{"formula": "PbPdIO₆", "sg": "C2", "xc": "HSE06", "largest sphere-integrated Pd moment magnitude [μB]": 0.57, "largest sphere-integrated O moment magnitude [μB]": 0.12}
{"formula": "Zr₂BS", "sg": "P6₃/mmc", "xc": "r2SCAN", "plasma frequency ω_p [eV]": 4.08, "Fermi velocity v_F (rms) [×10⁵ m/s]": 5.19, "product of resistivity and mean free path [×10⁻¹⁶ Ω m²]": 15.5, "ω_p,min [eV]": 1.67, "ω_p,max [eV]": 4.86, "ρλ product along the best axis [×10⁻¹⁶ Ω m²]": 10.9}